| Compound | Space group | Functional | 450 nm reflectance [%] | 550 nm reflectance [%] | 633 nm reflectance [%] | 650 nm reflectance [%] |
|---|---|---|---|---|---|---|
| monoclinic MoSb2Se | P2_1/c, No. 14 | r²SCAN | 47 | 49 | 47 | 46 |